Formula, System, Method, Remark, Result
O vacancy near the interface of amorphous HfO2 on monolayer MoS2, "4.3 Å into the amorphous HfO2 from interface 2, at a site bonded to 4 Hf, Fermi level at the VBM of monolayer MoS2, against O2 molecules", HSE06+D3(BJ), one site in one model; not checked against measurements, formation energy for a defect charge of +1 2.77 eV
interstitial B near the interface of HfO2/SiO2 on Si(001) (model 2), "0.0 Å into the amorphous SiO2 from interface 3, the second interface of SiO2 with HfO2, bonded to 2 O at charge +3, bonded to 2 Hf + 1 O at charge -1, Fermi level at the VBM of Si, against α-rhombohedral B", DFT-HSE06, one site in one model; a lower electronic state wasn't relaxed; a little of the charge lies in the stack's own bands; has a partly filled orbital; not checked against measurements, formation energy for a defect charge of -1 4.94 eV
single Si vacancy in the near-interface region of Si2N2O on (001)-oriented Si, "9.0 Å into the Si from interface 2, at a site bonded to 4 Si, Fermi level at the VBM of Si, against Si", DFT-r2SCAN, one site in one model; a broken-symmetry spin state; not checked against measurements, formation energy for a defect charge of 0 3.90 eV
F interstitial in amorphous Ga-Zn-O (Ga:Zn = 1:1), "at a site where it rests at charge -1 as a fluoride ion, with F bonded to Zn at 1.94 Å, Zn at 1.99 Å, Fermi level at the conduction band minimum, against ½F2", DFT-HSE06, a learned potential made the glass; not checked against measurements; one site in one model; includes a lasting rearrangement of the glass, energy of formation for charge state -1 -3.72 eV
V_O near the orthorhombic Hf0.5Zr0.5O2(100)/amorphous Al2O3 interface, "0.7 Å into the amorphous Al2O3 from interface 1, at a site bonded to 2 Al + 1 Hf, Fermi level at the VBM of orthorhombic Hf0.5Zr0.5O2, against O2 molecules", DFT-HSE06, one site in one model; not checked against measurements, formation energy for a defect charge of +1 1.71 eV; formation energy for a defect charge of 0 6.47 eV
Al(N(CH3)2)I adsorbed on Al/Cu-terminated η2-CuAl(001) (axes b < c < a), -, RPBE//rev-vdW-DF2, the same calculation in rev-vdW-DF2 missed its lab check, "E_form (ref. Al(s), CH4(g), NH3(g), HI(g), H2(g)) 0.06 eV"
Zr(C2H4)I3 at Al-terminated ZrAl3(110) (D0₂₃ phase), -, optB88-vdW//rev-vdW-DF2, the same calculation in rev-vdW-DF2 missed its lab check, "formation energy relative to Zr(s), CH4(g), HI(g) and H2(g) -5.04 eV"
OH adsorbed on PF3-precovered Ir(111) with 2.9 PF3 per nm², 1.03 nm² cell, rev-vdW-DF2, this method missed its lab check on clean surfaces, "E_f (vs. H2O(g), H2(g)) 0.21 eV; ΔΔE_ads vs. clean surface (positive = weaker binding) 0.01 eV"
NH2NH adsorbed on CH2CHCH2-precovered Mo(321) with 2.7 CH2CHCH2 per nm², 1.11 nm² cell, optB88-vdW//rev-vdW-DF2, the same calculation in rev-vdW-DF2 missed its lab check on clean surfaces, "E_f (vs. NH3(g), H2(g)) 0.32 eV; ΔΔE_ads vs. clean surface (positive = weaker binding) 0.68 eV"
Cl on O's site in amorphous In-Ga-Zn oxide (In:Ga:Zn = 5:1:6), "at an O site originally bonded to Zn at 1.94 Å, Zn at 1.97 Å, Zn at 2.03 Å, In at 2.10 Å, Fermi level at the conduction band minimum, against ½Cl2 and ½O2", DD-PBE0, a learned potential made the glass; not checked against measurements; one site in one model; includes a lasting rearrangement of the glass, energy of formation for charge state +1 1.50 eV
Hf on Si's site near the interface of monoclinic HfO2(001) on amorphous SiO2, "2.6 Å into the amorphous SiO2 from interface 2, at a site bonded to 4 O, Fermi level at the VBM of monoclinic HfO2, against hcp Hf and Si", DFT-r2SCAN, one site in one model; includes a wider rearrangement of the stack; its depth differs with its charge; not checked against measurements, formation energy for a defect charge of +2 -2.08 eV
atomic H adsorbed on Si-terminated MnP-type RhSi(011) (axes b < a < c) precovered with 4.4 PF3 per nm², 1.58 nm² cell, r²SCAN+rVV10//rev-vdW-DF2, the same calculation in rev-vdW-DF2 missed its lab check on clean surfaces, formation energy relative to H2(g) -0.42 eV; ΔΔE_ads vs. clean surface (positive = weaker binding) -0.05 eV
one N atom replacing one O atom in amorphous Ga-Zn oxide (Ga:Zn atomic ratio 1:2), "at an O site originally bonded to Ga at 1.89 Å, Ga at 1.95 Å, Zn at 2.09 Å, Zn at 2.15 Å, Fermi level at the conduction band minimum, against ½N2 and ½O2", DFT-HSE06, "a learned potential made the glass; not checked against measurements, and a related check on crystals missed; a single hole may be bound too weakly; one site in one model; may include the glass's own relaxation", energy of formation for charge state 0 4.29 eV
Co/Si-terminated CoSi2(110) with adsorbed CH3N(CH3)CH2CH2N, -, rev-vdW-DF2, this method missed its lab check, "formation energy E_f with respect to gaseous CH4, NH3 and H2 2.32 eV"
SiHI2 on Si-terminated Mo3Si(110) with 14.8 F atoms per nm² preadsorbed, 1.35 nm² cell, rev-vdW-DF2, "this method missed its lab check on clean surfaces; the surface itself rearranges; the layer rearranges into a higher form than its reference, and a lower one may exist; the layer has a lower arrangement that the search missed; may include a further rebuilding of the surface", "formation energy E_f with respect to gaseous HI, SiH4 and H2 -1.45 eV"
Al(CH3)2* on Al/Co-terminated CoAl(110) precovered with 6.6 Cl*/nm², 0.91 nm² cell, r²SCAN+rVV10//rev-vdW-DF2, the same calculation in rev-vdW-DF2 missed its lab check on clean surfaces; the slab's lower magnetic state isn't used, formation energy E_f with respect to solid aluminum and gaseous CH4 and H2 0.01 eV